Computed values

Al3Li2NaSb2Te2Br2 (P-4m2) by r2SCAN+rVV10 -> volume 29 Å³/atom
Ba2CeOsO6 (Fm-3m) by DFT-r2SCAN -> bulk modulus 152 GPa